Computed values

Y2ScAlO6 (space group P21/c), absolute temperature 600 K
functional: r2SCAN
lattice thermal conductivity (a): 3.6 W/(m K)
lattice thermal conductivity (b): 3.3 W/(m K)
lattice thermal conductivity (c): 3.6 W/(m K)

BaVAs2O8 (space group P21/c), absolute temperature 300 K
functional: r2SCAN+U
lattice thermal conductivity (a): 1.1 W/(m K)
lattice thermal conductivity (b): 1.1 W/(m K)
lattice thermal conductivity (c): 1.2 W/(m K)

Y2FeRuO7 (space group Imma), absolute temperature 300 K
functional: r2SCAN+U
lattice thermal conductivity: 3.0 W/(m K)
isotopically pure lattice thermal conductivity: 3.0 W/(m K)
lattice thermal conductivity in 100 nm grains: 2.2 W/(m K)
lattice thermal diffusivity: 1.1 mm²/s
isochoric heat capacity: 2.74 MJ/(m³ K)
heat capacity weighted anharmonic linewidth percent of frequency: 4.9

FeTh2S5 (space group C2/c), at 300 K
functional: r2SCAN
lattice thermal conductivity (a): 2.0 W/(m K)
lattice thermal conductivity (b): 1.6 W/(m K)
lattice thermal conductivity (c): 2.2 W/(m K)

α-MnTe (space group P63/mmc), absolute temperature 300 K
functional: r2SCAN+rVV10
lattice thermal conductivity (a): 1.8 W/(m K)
lattice thermal conductivity (b): 1.8 W/(m K)
lattice thermal conductivity (c): 2.9 W/(m K)
expt.: thermal conductivity 0.013 W/(cm K) (298 K, stoichiometric)

GePN3 (space group P21), at 300 K
functional: r2SCAN
lattice thermal conductivity: 56 W/(m K)
isotopically pure lattice thermal conductivity: 59 W/(m K)
lattice thermal conductivity in 100 nm grains: 17 W/(m K)
lattice thermal diffusivity: 27 mm²/s
isochoric heat capacity: 2.05 MJ/(m³ K)
heat capacity weighted anharmonic linewidth percent of frequency: 0.52

NiPdO3 (space group R-3), absolute temperature 600 K
functional: r2SCAN+U
lattice thermal conductivity (a): 12 W/(m K)
lattice thermal conductivity (b): 12 W/(m K)
lattice thermal conductivity (c): 9.1 W/(m K)

GaTe (space group R-3m), absolute temperature 600 K
functional: r2SCAN+rVV10
lattice thermal conductivity: 4.3 W/(m K)
isotopically pure lattice thermal conductivity: 4.4 W/(m K)
lattice thermal conductivity in 100 nm grains: 2.8 W/(m K)
lattice thermal diffusivity: 3.2 mm²/s
isochoric heat capacity: 1.35 MJ/(m³ K)
heat capacity weighted anharmonic linewidth percent of frequency: 1.8

MgScRhO4 (space group Imma), absolute temperature 600 K
functional: r2SCAN
lattice thermal conductivity: 16 W/(m K)
isotopically pure lattice thermal conductivity: 16 W/(m K)
lattice thermal conductivity in 100 nm grains: 8.9 W/(m K)
lattice thermal diffusivity: 4.7 mm²/s
isochoric heat capacity: 3.35 MJ/(m³ K)
heat capacity weighted anharmonic linewidth percent of frequency: 1.9

In2TeO6 (space group Pnnm), absolute temperature 300 K
functional: r2SCAN
lattice thermal conductivity: 12 W/(m K)
isotopically pure lattice thermal conductivity: 12 W/(m K)
lattice thermal conductivity in 100 nm grains: 6.4 W/(m K)
lattice thermal diffusivity: 5.2 mm²/s
isochoric heat capacity: 2.32 MJ/(m³ K)
heat capacity weighted anharmonic linewidth percent of frequency: 1.4

BaZn3(BO3)2F2 (space group P-3), absolute temperature 600 K
functional: r2SCAN
lattice thermal conductivity: 1.3 W/(m K)
isotopically pure lattice thermal conductivity: 1.4 W/(m K)
lattice thermal conductivity in 100 nm grains: 1.2 W/(m K)
lattice thermal diffusivity: 0.42 mm²/s
isochoric heat capacity: 3.22 MJ/(m³ K)
heat capacity weighted anharmonic linewidth percent of frequency: 7.6

SrNiC2 (space group Amm2), absolute temperature 300 K
functional: r2SCAN
lattice thermal conductivity: 16 W/(m K)
isotopically pure lattice thermal conductivity: 16 W/(m K)
lattice thermal conductivity in 100 nm grains: 9.6 W/(m K)
lattice thermal diffusivity: 6.9 mm²/s
isochoric heat capacity: 2.26 MJ/(m³ K)
heat capacity weighted anharmonic linewidth percent of frequency: 1.1

orthorhombic-I HfO2 (space group Pbca), at 600 K
functional: r2SCAN
lattice thermal conductivity: 7.0 W/(m K)
isotopically pure lattice thermal conductivity: 7.0 W/(m K)
lattice thermal conductivity in 100 nm grains: 5.0 W/(m K)
lattice thermal diffusivity: 2.0 mm²/s
isochoric heat capacity: 3.46 MJ/(m³ K)
heat capacity weighted anharmonic linewidth percent of frequency: 3.2

LiMgAlH6 (space group P321), absolute temperature 300 K
functional: r2SCAN
lattice thermal conductivity (a): 10 W/(m K)
lattice thermal conductivity (b): 10 W/(m K)
lattice thermal conductivity (c): 12 W/(m K)

CaPdF6 (space group R-3), absolute temperature 300 K
functional: r2SCAN
lattice thermal conductivity (a): 1.6 W/(m K)
lattice thermal conductivity (b): 1.6 W/(m K)
lattice thermal conductivity (c): 2.2 W/(m K)

Gd2TiO5 (space group P21/c), absolute temperature 600 K
functional: r2SCAN
lattice thermal conductivity (a): 1.6 W/(m K)
lattice thermal conductivity (b): 2.1 W/(m K)
lattice thermal conductivity (c): 1.7 W/(m K)

GaAlSb2 (space group R3m), absolute temperature 600 K
functional: r2SCAN+rVV10
lattice thermal conductivity: 17 W/(m K)
isotopically pure lattice thermal conductivity: 17 W/(m K)
lattice thermal conductivity in 100 nm grains: 6.3 W/(m K)
lattice thermal diffusivity: 12 mm²/s
isochoric heat capacity: 1.41 MJ/(m³ K)
heat capacity weighted anharmonic linewidth percent of frequency: 1.1

MgZnZrO4 (space group Imma), at 300 K
functional: r2SCAN
lattice thermal conductivity (a): 9.8 W/(m K)
lattice thermal conductivity (b): 12 W/(m K)
lattice thermal conductivity (c): 8.6 W/(m K)

CaTiF5 (space group C2/c), absolute temperature 300 K
functional: r2SCAN+U
lattice thermal conductivity (a): 2.9 W/(m K)
lattice thermal conductivity (b): 1.7 W/(m K)
lattice thermal conductivity (c): 2.2 W/(m K)

LaAu3Sc4O12 (space group Im-3), absolute temperature 300 K
functional: r2SCAN
lattice thermal conductivity: 16 W/(m K)
isotopically pure lattice thermal conductivity: 16 W/(m K)
lattice thermal conductivity in 100 nm grains: 7.6 W/(m K)
lattice thermal diffusivity: 5.9 mm²/s
isochoric heat capacity: 2.67 MJ/(m³ K)
heat capacity weighted anharmonic linewidth percent of frequency: 1.1

ZnInGaTe4 (space group I-4), absolute temperature 300 K
functional: r2SCAN+rVV10
lattice thermal conductivity: 4.2 W/(m K)
isotopically pure lattice thermal conductivity: 4.3 W/(m K)
lattice thermal conductivity in 100 nm grains: 2.3 W/(m K)
lattice thermal diffusivity: 3.4 mm²/s
isochoric heat capacity: 1.25 MJ/(m³ K)
heat capacity weighted anharmonic linewidth percent of frequency: 0.97

SrSnSe3 (space group Pnma), absolute temperature 600 K
functional: r2SCAN+rVV10
lattice thermal conductivity (a): 0.75 W/(m K)
lattice thermal conductivity (b): 1.4 W/(m K)
lattice thermal conductivity (c): 0.65 W/(m K)

PdP2 (space group C2/c), absolute temperature 600 K
functional: r2SCAN
lattice thermal conductivity (a): 16 W/(m K)
lattice thermal conductivity (b): 21 W/(m K)
lattice thermal conductivity (c): 22 W/(m K)

Ba3Ho2Cu2PtO10 (space group C2/m), absolute temperature 600 K
functional: r2SCAN
lattice thermal conductivity (a): 2.0 W/(m K)
lattice thermal conductivity (b): 2.2 W/(m K)
lattice thermal conductivity (c): 2.0 W/(m K)